Calculated properties

With HSE06+D3(BJ), we obtain for a 2D slab of As3Se4 in R-3m (1 layer thick) (remark: doubtful: it includes the strain energy of another functional's geometry) a formation energy from the elements of 0.09 eV per atom.

With DFT-HSE06, we obtain for a (11-20)-oriented PtCoGe4 surface in R-3m (thickness t = 6.1 Å) a calculated bandgap energy of 0.00 eV.

With r²SCAN+D3(BJ), we obtain for a (001)-oriented Ca2SrTe3 surface in Immm (thickness t = 20.4 Å) an EA of 2.99 eV.

With MACE-MPA-0 (machine-learned potential), we obtain for Al2VNb in P4/mmm (remark: doubtful: the cell is unstable against strain in DFT) an arithmetic mean of the Voigt and Reuss shear moduli of 52.52 GPa, a VRH-averaged elastic modulus E of 142.8 GPa, a C11 of 195.4 GPa, a C12 of 178.3 GPa, a C13 of 130.4 GPa and a C33 of 254.6 GPa.